LaNiIn [P31m], Cd-for-In substitution, 1 in every 9 substituted | mBEEF | electronic DOS in a window of about ±0.4 eV centered on the Fermi energy 0.692 states/eV per atom
Ba4Ca5 [I4/mmm] | HSE | electronic DOS in a window of about ±0.4 eV centered on the Fermi energy 1.207 states/eV per atom